First-principles data

We ran HSE on the (010) surface of ZrTi2SiO8 in Cmmm (9.7 Å film) and found that its calculated band-gap energy is 2.78 eV.
When In2Ga2Te3S in Fmm2 is calculated with MS1, the average volume per atom is 29.3 A^3/atom.
When a Zr_{La} center (site 2 of 2) in La6RuIr2Rh in R3 (1 in 18) is calculated with GGA-PBEsol, the energy of substitution is 0.39 eV.
We ran r²SCAN on TiMn2Pt3 in Cmmm (remark: not the ground state; doubtful) and found that its average volume per atom is 15.0 A^3/atom.
We ran HSE on a V_{O}^{0} center (next to 1 Ru and 1 Ti) in Ba2TiRuO6 in P4/mmm (40-atom cell, from the pure elements) (remark: doubtful: it includes the strain energy of another functional's geometry) and found that its defect formation enthalpy ΔH_f is 3.26 eV.
When SnSi4C2Ge3 in Cm is calculated with GGA-PBEsol, the D(E) averaged from about 0.4 eV below to about 0.4 eV above E_F is 0.162 states/eV per atom.
We ran HSE on the (110) Ti6C5 surface in C2/m (4.4 Å film) and found that its D(E) averaged from about 0.2 eV below to about 0.2 eV above E_F is 0.539 states/eV per atom.
When a Zr_{Pt} center in L12 Pt3Ag (1 in 24) is calculated with GGA-PBEsol (remark: doubtful), the energy of substitution is -3.34 eV.
When the (101) Nb5Mn surface in P4/mmm (9.1 Å film) is calculated with GGA-PBEsol, the surface formation energy is 2.66 J/m^2.
When a V_{Y}^{0} center in YAgAl in P31m (54-atom cell) is calculated with HSE12s, the D(E) averaged from about 0.4 eV below to about 0.4 eV above E_F is 0.480 states/eV per atom.
We ran r2SCAN-L on a sheet of WSnS2Se2 in Cm (2 layers) (remark: doubtful) and found that its workfunction is 5.74 eV.
When the (10-10) TiNi3Zn2 surface in P-3m1 (3.5 Å film) is calculated with DFT-LDA, the workfunction is 3.89 eV.
We ran WC on a Fe_{Al} center in chalcopyrite AgAlTe2 (1 in 8) and found that its total spin magnetic moment of the cell is 5 μ_B and its maximum atom-resolved spin moment is 3.561 μ_B.
We ran r²SCAN on a Pb_{In} center (site 2 of 3) in In3Al5P6As2 in Pm (1 in 6) and found that its energy of substitution is 1.79 eV.
We ran r²SCAN on Sn substituting for Ta in M'-YTaO4 in P2/c (1 in 4) and found that its unit-cell edge length a is 5.147 Å, its unit-cell edge length b is 5.455 Å, its lattice parameter c is 5.311 Å, its average bond length at the dopant site (6 nearest neighbors) is 2.084 Å and its change in average atomic volume is 0.711 %.
We ran SevenNet-l3i5 (machine-learned potential) on S substituting for Te in NiTe in R3m (1 in 15) and found that its energy of substitution is -0.08 eV.
We ran GGA-PBEsol on the (110) VMn2Co surface in Fm-3m (8.0 Å film) (remark: doubtful) and found that its surface formation energy is 2.86 J/m^2.
We ran BEEF-vdW on the (11-20) surface of RuAgCu2 in P3m1 (6.6 Å film) and found that its D(E) averaged from about 0.2 eV below to about 0.2 eV above E_F is 0.701 states/eV per atom and its maximum atom-resolved spin moment is 0.000 μ_B.
When a neutral Zr vacancy (15-fold site) in Zr3IrN in Cmcm (30-atom cell) is calculated with HSE, the D(E) averaged from about 0.4 eV below to about 0.4 eV above E_F is 0.456 states/eV per atom.
When Eu3B2O6 in R-3c is calculated with PBE0, the calculated largest gap near E_F is 3.175 eV, the calculated HOMO-LUMO gap is 3.175 eV and the maximum atom-resolved spin moment is 6.834 μ_B.
When the (110) HfZr2Zn3 surface in P4/mmm (4.6 Å film) is calculated with r²SCAN (remark: doubtful: the cell's symmetry or starting geometry may have kept it from a lower structure), the average nearest-neighbor distance is 2.791 Å, the z_max − z_min of the slab's atomic positions is 2.956 Å and the separation of the closest pair of atoms is 2.772 Å.
We ran GGA-PBEsol on an In_{Cu} center in MgMnCu2S4 in I-42m (1 in 8) and found that its unit-cell edge length a is 5.376 Å, its lattice parameter c is 10.55 Å, its average bond length at the dopant site (4 nearest neighbors) is 2.464 Å and its change in average atomic volume is 3.451 %.
When LaYIrZn in F-43m is calculated with GGA-PBEsol, the D(E) averaged from about 0.4 eV below to about 0.4 eV above E_F is 0.593 states/eV per atom.
When LaCe3Ni4Bi4 in P-43m is calculated with GGA-PBEsol, the ρ is 9.717 g/cm^3, the average nearest-neighbor distance is 2.808 Å, the unit-cell edge length a is 6.531 Å, the mean La–neighbor distance (4 nearest neighbors) is 2.889 Å and the mean Ce–neighbor distance (4 nearest neighbors) is 2.808 Å.